Computed values

Task: estimate the LAK on r2SCAN geometries result for a Ga atom (bonded to 4 O; 3.99 Å from the defect) at interstitial H (charge +1; as a hydroxyl; nearest metals Zn at 2.4 Å, Ga at 2.4 Å, Ga at 2.5 Å, Ga at 2.5 Å and Zn at 2.6 Å) in amorphous In-Ga-Zn oxide (In:Ga:Zn = 1:3:6) (remark: such values missed their lab check; a learned potential made the glass; includes a lasting rearrangement of the glass).
Answer: gallium-71 quadrupolar coupling C_Q 15.9 MHz

Task: estimate the HSE06 on r2SCAN geometries result for a Ga atom (neighbours O at 1.83, 1.84, 1.84 and 1.91 Å; nearest metal Zn at 3.03 Å; 2.52 Å from the defect) at interstitial H (charge +1; as a hydroxyl; nearest metals Zn at 2.2 Å, Ga at 2.5 Å, Ga at 2.8 Å, Zn at 2.8 Å and In at 3.0 Å) in amorphous 3:1:2 indium-gallium-zinc oxide (remark: such values missed their lab check; a learned potential made the glass).
Answer: gallium-71 quadrupolar coupling C_Q -15.4 MHz and asymmetry η_Q of the quadrupole coupling tensor 0.79